Compound, Space group, Case, Theory, Nearest-neighbor distance averaged over all atoms [Å], d_min(Fe–first shell) [Å], Longest Fe bond length in the first coordination shell [Å]
Zr2Fe3Ge, P63/mmc, "+3% [0001] uniaxial strain, lateral dimensions fixed", GGA-PBE, 2.624, 2.424, 3.019